{"compound": "ZrCp(NMe2)3 adsorbed on bare Pt(111)", "system": "coverage 0.94 per nm², intact", "method": "r2SCAN+rVV10", "net atoms-in-molecules (Bader) charge on the adsorbate [e]": 0.61, "change in surface work function due to the adsorbate [eV]": -2.42}
{"compound": "amorphous GaZnO_x (Ga/Zn = 1/5)", "system": "O atom (bonded to 4 Zn; 3.02 Å from the defect) at interstitial H (charge -1; as H on metal; nearest metals Zn at 1.6 Å, Zn at 1.7 Å, Zn at 2.2 Å, Zn at 2.8 Å and Zn at 3.2 Å)", "method": "r2SCAN", "remark": "such values missed their lab check; a learned potential made the glass; usually not the lowest form at this charge; includes a lasting rearrangement of the glass", "¹⁷O quadrupolar coupling constant C_Q [MHz]": 3.95, "EFG tensor asymmetry": 0.33}
{"compound": "aniline adsorbed on α-cristobalite SiO2(101) with 4.9 single silanols per nm²", "system": "0.61 intact molecules per nm²", "method": "r2SCAN+rVV10", "shortest H···N hydrogen-bond distance (surface O-H donor) [Å]": 1.89}
{"compound": "α-arsenic tritelluride", "space_group": "C2/m", "system": "W_As, Wyckoff position 4i, 6-fold coordinated by Te at 2.87 Å on average, Δμi = 0 for all elements (elemental references)", "method": "rev-vdW-DF2 with HSE06 band edges", "remark": "not checked against measurements", "formation energy with the Fermi level at midgap [eV]": 1.19, "thermodynamically stable charge state at EF = E_VBM + Eg/2 [e]": 1}
{"compound": "gaseous Si(NMe2)3(OEt)", "system": "name: tris(dimethylamino)(ethoxy)silane", "method": "B2GP-PLYP-D3(BJ)//ωB97X-D3(BJ)", "remark": "not checked against measurements", "vertical IP [eV]": 7.91, "IE_ad [eV]": 7.16}
{"compound": "clean (0001) facet of Ru", "system": "reaction [C4H9S]* + CoCp(CO)2 → [C4H9S]Co(C5H5)(CO)* + CO (CoCp(CO)2 = dicarbonyl(cyclopentadienyl)cobalt) at a full inhibitor layer of butanethiol (bound by BuSH → C4H9S* + ½ H2; 5.7 per nm²), less one molecule per cell,, simulation cell cross-section 1.57 nm²", "method": "optB88-vdW//r2SCAN+rVV10", "remark": "not checked against measurements; a spectator ligand has slipped on or left its metal", "ΔE, separated reactants → adsorbed products [eV]": -0.46}
{"compound": "SiH2 adsorbed on Ir(111), with a quarter layer of O in fcc hollows (2×2)", "system": "coverage 0.98 per nm², intact", "method": "vdW-DF2", "remark": "not checked against measurements; at best metastable, as a reacted form is lower in r2SCAN+rVV10; a bond of the surface opens", "adsorption energy (negative if bound) [eV]": -3.45}
{"compound": "gas-phase dissociative ionization e⁻ + InMe2(CF3) → InMe(CF3)⁺ + CH3 + 2 e⁻", "method": "CCSD(T)//ωB97X-D3(BJ)", "remark": "not checked against measurements", "thermochemical onset at 0 K [eV]": 9.53}
{"compound": "H2O impurity (one molecule, intact or as two OH) in amorphous 5:1:6 In-Ga-Zn oxide", "system": "averaged over void-adjacent sites", "method": "HISS", "remark": "a learned potential made the glass; not checked against measurements, and a related check on crystals missed", "energy change on splitting the molecule into two hydroxyl groups [eV]": -0.63}
{"compound": "CH₃O(a) → HCHO(a) + H(a) on the Si-terminated (111) face of TiSi₂, Strukturbericht C54", "method": "optB88-vdW//rev-vdW-DF2", "remark": "the same calculation in rev-vdW-DF2 missed its lab check", "barrier height from the adsorbed reactant to the transition state [eV]": 1.41}
{"compound": "Ga₂O₃ with an amorphous structure", "system": "O atom (bonded to 3 Ga at 1.80 to 2.02 Å), no defects, quench #1", "method": "r2SCAN", "remark": "such values missed their lab check; a learned potential made the glass; the sign means little, as η is near 1", "¹⁷O quadrupolar coupling constant C_Q [MHz]": 5.29, "EFG tensor asymmetry": 0.92}
{"compound": "bixbyite In2O3", "space_group": "Ia-3", "system": "interstitial B, charge +3, no free-carrier scattering, 1e20 defects/cm³", "method": "HSE06 (partly with r2SCAN force constants) + T-matrix and Boltzmann transport", "remark": "the same calculation in r2SCAN missed its lab check on dopants that give free carriers; the defect's scattering is probably a little low", "κph at 300 K for a 20 nm phonon-boundary scattering length [W/(m·K)]": 3.08, "κph at 300 K for a 100 nm phonon-boundary scattering length [W/(m·K)]": 4.62, "κph at 300 K for a 1000 nm phonon-boundary scattering length [W/(m·K)]": 7.40}
{"compound": "HCl adsorbed at the Si-terminated (011) face of MnP-structured RhSi, with axes b < a < c", "method": "rev-vdW-DF2", "remark": "this method missed its lab check on binding energies", "harmonic-oscillator adsorption free energy at 10 Pa, 200 °C [eV]": 0.63, "harmonic-oscillator adsorption free energy at 10 Pa, 300 °C [eV]": 0.82, "harmonic-oscillator adsorption free energy at 10 Pa, 400 °C [eV]": 1.02}
{"compound": "aqueous cleavage of the Si-H bond of Si(OSiH3)(SiH3)(OH)-H (a cluster model of silicon with oxygen) by OH⁻", "system": "3 added explicit waters, c(etchant) = 1 mol/L, associative path instead of the lowest path located", "method": "ωB97M-V/SMD//B3LYP-D4", "remark": "this method missed its lab check", "largest free energy barrier at 25 °C measured from the reactants or any preceding minimum [kJ/mol]": 45.0}
{"compound": "bond scission of adsorbed H₂O that gives OH* and H* on tungsten (110)", "method": "harmonic transition-state theory on r2SCAN+rVV10//rev-vdW-DF2", "remark": "the same calculation in rev-vdW-DF2 missed its lab check on barriers", "log10 kf(200 °C) in s⁻¹": 9.3, "log10 kf(300 °C) in s⁻¹": 9.8, "log10 kf(400 °C) in s⁻¹": 10.2, "log10 of the reverse reaction rate per site in s⁻¹ at unit coverages and 300 °C": -3.3, "log10 of the reaction probability per gas-surface collision at 300 °C": 0.0}
{"compound": "one Co atom on free-standing pristine monolayer 1H-WSe₂, at 2% biaxial tension", "method": "RPBE on r2SCAN+rVV10 geometries", "remark": "the same calculation in r2SCAN+rVV10 missed its lab check", "depth of the deepest binding site below the free-atom energy (positive if bound) [eV]": 1.46, "transition-state energy for penetration relative to the free atom [eV]": -0.73}
{"compound": "ligand redistribution GaF₃(g) + SiH₂Cl₂(g) → GaHF₂(g) + SiHCl₂F(g)", "method": "ωB97X-D3(BJ)", "change in entropy from reactants to products at 298 K and 1 bar [J/(mol K)]": 9.8, "ΣZPE(products) − ΣZPE(reactants) [kJ/mol]": -1.6}
{"compound": "amorphous Ga-Zn oxide (Ga:Zn = 1:1)", "system": "Zn atom (neighbours O at 1.86, 1.96 and 2.02 Å; nearest metal Zn at 2.99 Å; 2.1 Å from the defect) at an O vacancy (charge +1; the missing O was bonded to 1 Ga and 3 Zn; nearest metals Zn at 1.9 Å, Zn at 1.9 Å, Ga at 2.0 Å, Zn at 2.1 Å and Zn at 3.7 Å)", "method": "HSE06 on r2SCAN geometries", "remark": "not checked against measurements; a learned potential made the glass; the isotropic part lacks core polarization; this form is never the stable one in HSE06", "isotropic HFCC of ⁶⁷Zn [MHz]": 44.6, "smallest-magnitude principal value of the ⁶⁷Zn hyperfine tensor [MHz]": 39.4, "intermediate-magnitude principal value of the ⁶⁷Zn hyperfine tensor [MHz]": 41.3, "principal ⁶⁷Zn hyperfine coupling constant of largest magnitude [MHz]": 53.0}
{"compound": "alpha-gallium(III) nitride", "system": "Co_Ga, M_tot = 4 μ_B at q = 0, M_tot = 3 μ_B at q = -1", "method": "HSE06", "remark": "such energies were too low in their lab check", "vertical optical emission energy, conduction band to defect, charge 0 before capture [eV]": 1.24, "vertical defect-to-conduction-band transition energy, initial charge -1 [eV]": 2.25, "vertical emission energy for radiative hole capture at charge state -1 [eV]": 0.96, "vertical photoionization energy for hole emission from charge state 0 [eV]": 1.98}
{"compound": "clean Ge-terminated Si(001)-(2×1) (three Ge layers)", "system": "reaction BH3(g) → BH2* + H* (dissociative adsorption) at the two atoms of one dimer (bare Ge and bare Ge), periodic surface cell, 2.36 nm²", "method": "r2SCAN+rVV10", "d(B–Ge) at the TS (bond formed) [Å]": 2.02, "d(H–Ge) at the TS (bond formed) [Å]": 1.58, "transition-state interatomic distance of the B–H bond broken in the reaction [Å]": 1.89, "lower bound on the imaginary frequency of the transition state [cm-1]": 394}
{"compound": "bare (100) face of TiN", "system": "WF6 adsorbed on a full inhibitor layer of acetylacetone (enol) (bound by Hacac → C5H7O2* + ½ H2; 3.4 per nm²), less one molecule per cell,, simulation cell cross-section 1.78 nm²", "method": "r2SCAN+rVV10", "remark": "not checked against measurements; it binds more strongly between the inhibitors; its electronic state is in doubt; the adsorbed precursor is ionized, so this holds only at about one per cell", "adsorption energy for molecular (undissociated) adsorption, negative if favorable [eV]": -1.26}
{"compound": "N at the coincidence interface of Mo(110) with Ti-terminated TiN(111)", "system": "one solute atom per 0.98 nm², matched at 14:13 surface cells, rotated by 0.8°, TiN strained by 0.2% and -2.7%", "method": "r2SCAN", "remark": "not checked against measurements; an idealized interface, with no sites tried inside the TiN", "lowest segregation energy, referenced to an interstitial site in bulk Mo (negative values favour segregation) [eV]": -2.86}
{"compound": "low-density non-crystalline InGaZnO₄ (mass density 4.75 g/cm³)", "system": "O atom (bonded to 1 In and 2 Ga; 3.92 Å from the defect) at interstitial H (charge -1; as a hydroxyl; nearest metals In at 2.7 Å, In at 2.8 Å, In at 2.8 Å, Ga at 2.8 Å and Ga at 2.9 Å)", "method": "r2SCAN", "remark": "such values missed their lab check; a learned potential made the glass; it may ionize in a larger cell; metals trap two of the electrons, and in HSE06 such forms are almost never as stable as charge +1; includes a lasting rearrangement of the glass", "¹⁷O quadrupolar coupling constant C_Q [MHz]": 5.07, "EFG tensor asymmetry": 0.82}
{"compound": "substrate-free ZrO₂ film 6 cation layers thick, cut parallel to the (001) plane of the monoclinic P21/c crystal", "system": "27 Å² surface cell, 1 O swapped for NH on each of the top and bottom faces", "method": "HSE06 on r2SCAN+rVV10 geometries", "remark": "not checked against measurements; sensitive to the arrangement of H; the k-mesh can miss a band edge", "bulk-referenced electron affinity (average of the two surfaces) [eV]": 2.13}